Computed values

Task: estimate the DFT (r2SCAN) result for Co at the In position in GaInZnO4 (R3m) (ordered cell, defect charge +1, 1 unpaired spin).
Answer: off-center displacement of Co 0.01 Å